Simulation summary

According to transition-state theory on r2SCAN+rVV10, isolated Co_ad on Au(111) (biaxial tension, ε = 3%) (remark: not checked against measurements) has a rate per path of hopping in the easiest direction (25 °C) of 4.9e+10 s⁻¹ and a rate per path of hopping in the easiest direction (100 °C) of 1.1e+11 s⁻¹.